Sn2Ga2In3 (space group No. 12) was studied in DFT-r2SCAN, where its interband imaginary permittivity ε″ at 0.5 eV equals 138, its interband imaginary permittivity ε″ at 0.75 eV equals 87, its interband imaginary permittivity ε″ at 1 eV equals 73, its interband imaginary permittivity ε″ at 1.25 eV equals 70, its interband imaginary permittivity ε″ at 1.5 eV equals 58 and its interband imaginary permittivity ε″ at 2 eV equals 27.
Within DFT-r2SCAN, Ir2Rh3 (space group No. 11) is found to have an interband imaginary permittivity ε″ at 3 eV of 16 and an interband imaginary permittivity ε″ at 5 eV of 3.9.
Ga4Rh2RuLa (space group No. 166) was studied in DFT-r2SCAN, where its interband imaginary permittivity ε″ at 0.5 eV equals 33, its interband imaginary permittivity ε″ at 0.75 eV equals 28, its interband imaginary permittivity ε″ at 1 eV equals 27, its interband imaginary permittivity ε″ at 1.25 eV equals 25, its interband imaginary permittivity ε″ at 1.5 eV equals 23 and its interband imaginary permittivity ε″ at 2 eV equals 14.
Within DFT-r2SCAN, AgAu3Al2 (space group C2/m) is found to have an interband imaginary permittivity ε″ at 0.5 eV of 98, an interband imaginary permittivity ε″ at 0.75 eV of 69, an interband imaginary permittivity ε″ at 1 eV of 50, an interband imaginary permittivity ε″ at 1.25 eV of 35, an interband imaginary permittivity ε″ at 1.5 eV of 29 and an interband imaginary permittivity ε″ at 2 eV of 20.
AuPtScY (space group No. 216) was studied in DFT-r2SCAN, where its interband imaginary permittivity ε″ at 0.5 eV equals 41, its interband imaginary permittivity ε″ at 0.75 eV equals 17, its interband imaginary permittivity ε″ at 1 eV equals 11, its interband imaginary permittivity ε″ at 1.25 eV equals 7.4, its interband imaginary permittivity ε″ at 1.5 eV equals 7.1 and its interband imaginary permittivity ε″ at 2 eV equals 5.8.
Within DFT-r2SCAN, Zn10Pd2Mg (space group No. 69) is found to have an interband imaginary permittivity ε″ at 0.5 eV of 141, an interband imaginary permittivity ε″ at 0.75 eV of 107, an interband imaginary permittivity ε″ at 1 eV of 68, an interband imaginary permittivity ε″ at 1.25 eV of 41, an interband imaginary permittivity ε″ at 1.5 eV of 31 and an interband imaginary permittivity ε″ at 2 eV of 19.
BaAlGe (space group P63/mmc) was studied in DFT-r2SCAN, where its interband imaginary permittivity ε″ at 3 eV equals 13 and its interband imaginary permittivity ε″ at 5 eV equals 7.3.
ZnCuY2 (space group No. 225) was studied in DFT-r2SCAN, where its interband imaginary permittivity ε″ at 3 eV equals 9.1 and its interband imaginary permittivity ε″ at 5 eV equals 6.2.